1. NbSiC2 (space group Pmn2_1, no. 31): r2SCAN lattice constant a 3.183 Å, lattice constant b 6.820 Å, lattice constant c 4.488 Å, density 4.943 g/cm³, mean distance to the nearest neighbour 1.938 Å, shortest distance between two atoms 1.894 Å